Computed values

Within r2SCAN meta-GGA, one oxygen atom introduced into the amorphous W50Si20N30 structure (in one cell, at the highest saddle of the easiest endless path, with nearby atoms W 1.90, W 2.00, W 2.08 Å away) (remark: a learned potential made the glass) is found to have an imaginary vibrational frequency of O in the fixed host, lowest of three modes of 128 cm^-1, a rigid-host ν_vib(O) for the middle of the three modes of 562 cm^-1 and a highest of the three normal-mode frequencies of oxygen in a rigid host of 783 cm^-1.